| Formula | Symmetry | Case | Theory | Remark | Result |
|---|---|---|---|---|---|
| Al₂Au | Fm3̄m | point defect Ta_Al | RPBE on r2SCAN geometries | not checked against measurements | solution energy (against bulk Ta and bulk Al) 1.93 eV |
| AlTa₂C | P6₃/mmc | point defect Fe_Al | RPBE on r2SCAN geometries | not checked against measurements | solution energy (against bulk Fe and bulk Al) 0.98 eV |
| W₂N | I4₁/amd | point defect Co_W | optB86b-vdW on r2SCAN geometries | not checked against measurements; the host's order may not be its lowest | solution energy (against bulk Co and bulk W) 0.06 eV |
| AlTi₂C | P6₃/mmc | point defect Wᵢ | RPBE on r2SCAN geometries | not checked against measurements; a lower, disordered structure isn't counted; it pushes an atom of Ti off its site | solution energy (against bulk W) 2.60 eV |
| Ir interstitial in a-Na₂Si₂O₅ | - | charge state +2, EF at midgap, averaged over the lowest-energy site of each cell | DFT (r2SCAN) | not checked against measurements; a learned potential made the glass | solution energy (against bulk Ir) 3.47 eV; solution energy (against a free Ir atom) -3.63 eV |
| Ir interstitial in a-TiSi₂O₆ | - | charge state -1, EF at midgap, averaged over the lowest-energy site of each cell | DD-PBE0 on r2SCAN geometries | not checked against measurements; a learned potential made the glass; the glass settled further in some cells | solution energy (against a free Ir atom) -1.06 eV |
| ZrSi₂ | Cmcm | point defect Heᵢ, preferred site, He with 5 neighboring Si, referenced to gas-phase He | PBEsol on rescaled r2SCAN geometries | not checked against measurements | solution energy (without zero-point energy) 2.99 eV; solution energy (with zero-point energy from r2SCAN) 3.11 eV |
| Mo3Si | Pm-3n | Pt on Si's site, rich limits set by the pure elements or spontaneous vacancies, ignoring other compounds | PBEsol on r2SCAN geometries | not checked against measurements | solution energy (Mo-rich, Pt from bulk Pt) -0.52 eV; solution energy (Si-rich, Pt from bulk Pt) 0.97 eV |
| Ru interstitial in a-ZrSiO₄ | - | charge state -1, EF at midgap, averaged over the lowest-energy site of each cell | PBEsol on r2SCAN geometries | not checked against measurements; a learned potential made the glass | solution energy (against bulk Ru) 4.90 eV; solution energy (against a free Ru atom) -2.87 eV |
| B interstitial in a-Ti₄₂C₁₇N₄₁ | - | relaxed from the largest voids, site-averaged | PBEsol on r2SCAN geometries | not checked against measurements; a learned potential made the glass | solution energy (against bulk B) -0.33 eV |
| a-Zr₂Al₂O₇ | - | one H2 molecule, lowest-energy site in one cell, centered 2.38 Å from the nearest atom of the pristine glass, shortest contact H–O 2.11 Å | r2SCAN+rVV10 | not checked against measurements; a learned potential made the glass; for the intact gas, which may also react with the glass | solution energy (from the free gas, negative if bound) 0.11 eV; zero-point correction to the solution energy 0.15 eV |
| Ir interstitial in a-Ta₃₆Si₁₄N₅₀ | - | relaxed from the largest voids, site-averaged | DFT (r2SCAN) | not checked against measurements; a learned potential made the glass; the glass settled further at some sites; an estimate, as the glass settled further at some sites | solution energy (against bulk Ir) 0.51 eV |